Within revPBE, ordered Ta₀.₂₅Nb₀.₇₅N (space group Imm2) is found to have a near-Fermi-level density of states (DOS, window half-width ≈ 0.2 eV) of 0.085 states/eV per atom.
Within DFT (PBEsol), SnPbGe2 (space group Pmm2) is found to have a near-Fermi-level density of states (DOS, window half-width ≈ 0.2 eV) of 0.192 states/eV per atom and an average Fermi velocity of 5.677 10⁵ m/s.
Within r2SCAN+rVV10, FeMnSr₂O₆ (space group P4/mmm) is found to have a near-Fermi-level density of states (DOS, window half-width ≈ 0.2 eV) of 0.090 states/eV per atom, a spin polarisation of the electronic states near the Fermi level of 64.44 % and a max. atomic spin moment ms of 3.278 Bohr magnetons.
Within WC, V₂Ti₃N₅ (space group R-3m) (at 5 GPa) (remark: doubtful) is found to have a near-Fermi-level density of states (DOS, window half-width ≈ 0.2 eV) of 0.501 states/eV per atom.
Within AM05, Ti2TaNbRu4 (space group Pmmm) is found to have a near-Fermi-level density of states (DOS, window half-width ≈ 0.2 eV) of 0.750 states/eV per atom.
Within r2SCAN+D4, In3GaSb4 (space group R3m) is found to have a near-Fermi-level density of states (DOS, window half-width ≈ 0.2 eV) of 0.029 states/eV per atom.
Within WC, CoCuAl (space group P3m1) is found to have a near-Fermi-level density of states (DOS, window half-width ≈ 0.2 eV) of 0.877 states/eV per atom, an average Fermi velocity of 2.523 10⁵ m/s, a spin polarisation of the electronic states near the Fermi level of -49.93 % and a max. atomic spin moment ms of 1.107 Bohr magnetons.
Within WC, Nb (space group Im-3m) is found to have a near-Fermi-level density of states (DOS, window half-width ≈ 0.2 eV) of 1.537 states/eV per atom and an average Fermi velocity of 5.543 10⁵ m/s.